Calculated properties

Compound & System & Theory & Mo restoring force (t = 13.78 fs) [eV/Å] & Mo restoring force (t = 25.75 fs) [eV/Å] & Mo restoring force (t = 41.68 fs) [eV/Å] & Mo restoring force (t = 59.28 fs) [eV/Å] & Mo restoring force (t = 77.28 fs) [eV/Å] & Mo restoring force (t = 98.28 fs) [eV/Å] \\
\hline
Mo(110), with half a layer of O in threefold hollows (2×1) & recoil ejection of Mo from the surface, kick along the outward normal to the Mo atom, which has 10 Mo-Mo and 1 Mo-O bonds to the surface and lies 1.20 Å below the highest atom, 1.12 nm² cell at 0 K, one trajectory after a recoil of 9.246 eV & r2SCAN molecular dynamics & 4.17 & 2.47 & 1.99 & 1.82 & 1.72 & 2.23 \\